First-principles data

1. TiMo3Se6Te2 (space group Imm2): rVV10 density of states within about 0.4 eV of the Fermi energy 0.504 states/eV per atom
2. LiIrF6 (space group #148): DFT (PBEsol) density of states within about 0.2 eV of the Fermi energy 0.835 states/eV per atom, spin polarisation of the electronic states near the Fermi level -99.99 %, largest on-site spin moment 0.983 Bohr magnetons
3. Mg4Au3In (space group #166): DFT (r2SCAN) cell parameter a 4.709 Å, c-axis lattice parameter 23.16 Å
4. Y4Ag2InGa (space group #166), (11-20) slab, 7.7 Å thin film: hybrid DFT (HSE06) density of states within about 0.2 eV of the Fermi energy 0.552 states/eV per atom